DFT results

Q: What does r2SCAN+rVV10//rev-vdW-DF2 give for the reaction AlCpI2* → AlI2* + (Cp)* on Al-terminated NiAl(100) (remark: this method puts whole depositions too far uphill; an adsorbate's ring lies on the surface, and has nearly left its metal; an adsorbate has partly split)?
A: The ΔE$_{rxn}$ (species adsorbed separately) is -0.60 eV.

Q: What does r2SCAN+rVV10//rev-vdW-DF2 give for fluorine loss from adsorbed SiF$_{3}$I (SiF$_{3}$I* → SiF$_{2}$I* + F*) on the Mo/Si-terminated (110) slab of tetragonal MoSi$_{2}$ (remark: not checked against measurements)?
A: The ΔE$_{rxn}$ (species adsorbed separately) is -0.82 eV.

Q: What does optB88-vdW//rev-vdW-DF2 give for the reaction MoH2(NH3)Cp2* → MoH(NH3)Cp2* + H* on Mo/N-terminated β-Mo2N(001) (remark: this method puts whole depositions too far uphill; an adsorbate's ring lies on the surface, and has nearly left its metal)?
A: The ΔE$_{rxn}$ (species adsorbed separately) is 0.17 eV.

Q: What does r2SCAN+rVV10 give for the reaction Hf-O + NH3 → Hf-NH2 + H-O of one molecule with one Hf-O bond in Hf$_{2}$Si$_{2}$O$_{5}$N$_{2}$ with an amorphous structure (for one 2.24 Å bond chosen for a low-energy transition state, attacked Hf bonded to 6 O, leaving O bonded to 1 Si and 2 Hf at 98° and 142° to that bond) (remark: this method missed its lab check on reaction energies; a learned potential made the glass; other bonds change too; the search is unsure in glasses with a metal; includes a lasting rearrangement of the glass)?
A: The reaction energy ΔE referenced to the isolated molecule and the bare glass, negative if favorable is -0.52 eV.

Q: What does r2SCAN+rVV10//rev-vdW-DF2 give for *HCOOH → *HCOO + *H on CH$_{2}$CHCH$_{2}$*-precovered Ir(111), 2.9 CH$_{2}$CHCH$_{2}$* nm⁻² (supercell area of 1.03 nm²) (remark: not checked against measurements)?
A: The ΔE$_{rxn}$ (species adsorbed separately) is -0.96 eV.

Task: estimate the HSE06-D3(BJ)//r2SCAN+rVV10 result for the reaction O-Ni(iPr-amd)* + H2 → O-NiH* + HiPr-amd (co-reactant's ligand exchange; following O-H* + Ni(iPr-amd)2 → O-Ni(iPr-amd)* + HiPr-amd; the grafted Ni is bonded to one O and one OH of the surface; iPr-amd = N,N'-diisopropylacetamidinato) on α-cristobalite SiO$_{2}$(101) with single silanols (one OH per surface Si) at 4.9 per nm² (1.63 nm² supercell) (remark: not checked against measurements; the reference surface isn't in its lowest form; the reference surface relaxed to a lower form).
Answer: net reaction energy including product desorption, from separated reactants to separated products 1.14 eV, reaction energy excluding product desorption (separated reactants to adsorbed products) -0.46 eV and desorption energy of the gas-phase product 1.60 eV

Task: estimate the rev-vdW-DF2//r2SCAN+rVV10 result for the etch step (*Si)2(*SiF)SiF → the surface without it + SiF2(g) (SiF2 leaving, with its neighbour's F; doped with As; As in place of a subsurface Si, two bonds from the site) on fluorine-passivated Si(100)-2×1 surface with one fluorine atom on each dimer atom (cell area 1.18 nm²) (remark: not checked against measurements; a state is metallic, and so sensitive to the k-mesh; for the first to leave a perfect terrace; for very heavy doping, and the dopant's effect is uncertain by about 0.1 eV).
Answer: ΔE (adsorbed products, before desorption) 3.16 eV

Q: What does r2SCAN+rVV10//rev-vdW-DF2 give for the C54-TiSi$_{2}$(111) surface step SiHCl$_{3}$(a) → SiHCl$_{2}$(a) + Cl(a) (Si-terminated, 4.4 CH$_{3}$CH(CH$_{3}$)O/nm² preadsorbed) (supercell area of 1.36 nm²) (remark: not checked against measurements; the surface itself rearranges; the layer rearranges into a lower form than its reference; the layer rearranges into a higher form than its reference, and a lower one may exist; an adsorbed state may be short-lived; the layer has a lower arrangement that the search missed; the search may have missed a lower arrangement of the layer)?
A: The ΔE$_{rxn}$ (species adsorbed separately) is 0.83 eV.

Task: estimate the optB88-vdW//rev-vdW-DF2 result for the step AlH$_{2}$(CH$_{3}$)* → AlH$_{2}$* + CH$_{3}$* on the (001) surface of η2-CuAl (b < c < a) with Al/Cu termination (remark: this method puts whole depositions too far uphill).
Answer: ΔE$_{rxn}$ (species adsorbed separately) 0.12 eV

Q: What does r2SCAN+rVV10//rev-vdW-DF2 give for the reaction Hf(cyclo[CCHCHCHCH])(CH3)2(Cp)* → Hf(CH3)2(Cp)* + cyclo[CCHCHCHCH]* on Hf/N-terminated HfN(100) (remark: this method puts whole depositions too far uphill)?
A: The ΔE$_{rxn}$ (species adsorbed separately) is 0.31 eV.

Q: What does r2SCAN+rVV10//rev-vdW-DF2 give for *CH$_{3}$CH$_{2}$OH → *CH$_{3}$CH$_{2}$O + *H on C$_{2}$H$_{5}$*-precovered Ru(0001), 4.9 C$_{2}$H$_{5}$* nm⁻² (supercell area of 1.02 nm²) (remark: not checked against measurements; the layer has a lower arrangement that the search missed; the search may have missed a lower arrangement of the layer)?
A: The ΔE$_{rxn}$ (species adsorbed separately) is -0.54 eV.

Task: estimate the r2SCAN+rVV10 result for the etch step (*Ge)(*GeCl)(*Si)SiCl → the surface without it + SiCl2(g) (SiCl2 leaving, with its neighbour's Cl; once the site has reacted with 1 Cl2) on bare p(2×2)-reconstructed Si$_{0.5}$Ge$_{0.5}$(100) with buckled dimers (cell area 1.22 nm²) (remark: this method missed its lab check on desorption; for the first to leave a perfect terrace; one random arrangement of the alloy).
Answer: reaction energy for infinitely separated products 4.42 eV

Q: What does r2SCAN+rVV10 give for the reaction Si-H + HBr → Si-Br + H2 of one molecule with one Si-H bond in SiN:H (Si-rich, amorphous, H content 13 at.%, model Si$_{52}$N$_{56}$H$_{16}$) (one representative 1.48 Å bond, attacked Si coordinated by 1 H and 3 N, leaving H by 1 Si) (remark: this method missed its lab check on reaction energies; the glass is a bond-switching model; the molecule splits at another bond first)?
A: The reaction energy ΔE (from the isolated molecule and bare glass, byproduct released as gas, negative if favorable) is -0.81 eV.

Task: estimate the r2SCAN+rVV10//rev-vdW-DF2 result for the reaction HI* + O* → OH* + I* on Sc/Si-terminated ScSi(010) (axes c < a < b) (remark: not checked against measurements).
Answer: ΔE$_{rxn}$ (species adsorbed separately) -2.55 eV

Task: estimate the optB88-vdW//rev-vdW-DF2 result for CHNH$_{2}$* → CNH$_{2}$* + H* on θ-CuAl$_{2}$(101) (Al/Cu-terminated) (remark: not checked against measurements).
Answer: ΔE$_{rxn}$ (species adsorbed separately) 0.43 eV

Q: What does rev-vdW-DF2 give for the elementary step CHCHCCCHCHCCH* + * → CHCCHCHCC* + C$_{2}$H$_{2}$* on Rh(100) (remark: not checked against measurements)?
A: The ΔE$_{rxn}$ (species adsorbed separately) is -0.47 eV.

Q: What does optB88-vdW//rev-vdW-DF2 give for the reaction Co(iPr-amd)2* → Co(CH3CH(CH3)NC(CH2)NCH(CH3)CH3)(iPr-amd)* + H* on Co/Si-terminated CoSi2(110) (iPr-amd: N,N'-diisopropylacetamidinate) (remark: this method puts whole depositions too far uphill)?
A: The ΔE$_{rxn}$ (species adsorbed separately) is -0.14 eV.

Q: What does optB88-vdW//rev-vdW-DF2 give for the reaction SiH3Cl* → SiH2Cl* + H* on Si-terminated NiSi2(111) precovered with 5.2 CH2CHCH2 per nm² (1.15 nm² cell) (remark: not checked against measurements; the surface itself rearranges; the layer has a lower arrangement that the search missed; the search may have missed a lower arrangement of the layer)?
A: The ΔE$_{rxn}$ (species adsorbed separately) is -0.59 eV.

Task: estimate the RPBE//r2SCAN+rVV10 result for the reaction C(CH3)3* → H* + CH2C(CH3)2(g) (β-hydride elimination; the group's β H atom goes to the Ge atom that bore the alkyl) at the two atoms of one dimer (Ge-C(CH3)3 and Ge-H) on otherwise H-saturated Ge(001)(2×1) (2.56 nm² supercell) (remark: not checked against measurements).
Answer: reaction energy ΔE$_{r}$ to the isolated products 0.43 eV

Task: estimate the rev-vdW-DF2//r2SCAN+rVV10 result for the reaction TiCl4 → TiCl3* + Cl* (dissociative adsorption) on clean TiN(100) (1.16 nm² supercell) (remark: not checked against measurements; a structure isn't fully relaxed).
Answer: reaction energy relative to the separated reactants -2.78 eV

Q: What does rev-vdW-DF2 on r2SCAN+rVV10 geometries give for the reaction Sn-O + H2 → Sn-H + H-O of one molecule with one Sn-O bond in SnO$_{2}$ with an amorphous structure (attack on the Sn of an SnO5 unit at one 2.05 Å bond chosen for a low saddle point, leaving O shared by 3 Sn at 102° and 131° to that bond) (remark: the same calculation in r2SCAN+rVV10 missed its lab check on reaction energies; a learned potential made the glass; other bonds change too; the search is unsure in glasses with a metal; reducing the cations instead may be far more favourable; the attacked bond doesn't fully break)?
A: The reaction energy ΔE referenced to the isolated molecule and the bare glass, negative if favorable is -0.26 eV.

Task: estimate the RPBE//rev-vdW-DF2 result for the reaction H2* → 2 H* on Si-terminated TaSi2(10-12) precovered with 11.8 Si per nm² (1.53 nm² cell) (remark: not checked against measurements).
Answer: ΔE$_{rxn}$ (species adsorbed separately) -1.05 eV

Q: What does rev-vdW-DF2 give for cyclo[CCHCHCHCH]* → cyclo[CCCHCHCH]* + H* on Si/Ti-terminated Ti$_{5}$Si$_{3}$(0001) (remark: not checked against measurements; the program warned about an electronic state)?
A: The ΔE$_{rxn}$ (species adsorbed separately) is -1.62 eV.

Q: What does rev-vdW-DF2 on r2SCAN+rVV10 geometries give for the reaction Sr-O + NH3 → Sr-NH2 + H-O of one molecule with one Sr-O bond in SrTiO$_{3}$ with an amorphous structure (one 2.61 Å Sr–O bond selected for low product energy, attacked Sr with 8 O neighbours, leaving O with 1 Ti and 3 Sr neighbours at 87°, 104° and 159° to the bond) (remark: the same calculation in r2SCAN+rVV10 missed its lab check on reaction energies; a learned potential made the glass; other bonds change too; the search is unsure in glasses with a metal; the attacked bond doesn't fully break)?
A: The reaction energy ΔE referenced to the isolated molecule and the bare glass, negative if favorable is 0.34 eV.